First-principles data

With PBEsol+DMFT, we obtain for W substituting for Mo (site 1 of 2) in α-NiMoO4 in C2/m (1 in 4) a largest screened d-shell local moment in the paramagnetic phase of 1.848 Bohr magnetons and a highest instantaneous on-site magnetic moment of the d electrons of 1.896 Bohr magnetons. Calculations on Cl substituting for O in NiC4N2H8O4 in C2/m (1 in 8) with PBEsol+DMFT yield a largest screened d-shell local moment in the paramagnetic phase of 1.850 Bohr magnetons and a highest instantaneous on-site magnetic moment of the d electrons of 1.893 Bohr magnetons. With PBEsol+DMFT, we obtain for a two-dimensional (2D) nanosheet of TiCrCl6 a largest screened d-shell local moment in the paramagnetic phase of 3.014 Bohr magnetons and a highest instantaneous on-site magnetic moment of the d electrons of 3.159 Bohr magnetons. With PBEsol+DMFT, we obtain for a (100)-oriented film of Mn3Ga2Al2 (thickness: approx. 8 Å, indexing: ordered cell) a largest screened d-shell local moment in the paramagnetic phase of 3.265 Bohr magnetons and a highest instantaneous on-site magnetic moment of the d electrons of 3.454 Bohr magnetons.